formula	system	method	energy of mixing from In3GaSe4 and In3GaS4 as such sheets [meV/atom]
In6Ga2Se3S5	2D slab	PET-OMat-S (machine-learned potential)	-1.920